Computed values

When Co2CuGe2 (space group P-6m2) is calculated with r2SCAN, the density ρ is 8.21 g/cm^3, the formation energy ΔE_cp relative to the most competing phases is 207 meV atom⁻¹, the cohesion energy is 4.08 eV per atom and the electronic DOS g(E_F) is 0.34 per eV per atom. When Bi5Cu2O12 (space group C2/m) is calculated with r2SCAN, the density ρ is 8.91 g/cm^3, the formation energy ΔE_cp relative to the most competing phases is 84 meV atom⁻¹, the cohesion energy is 3.76 eV per atom and the electronic DOS g(E_F) is 0.22 per eV per atom.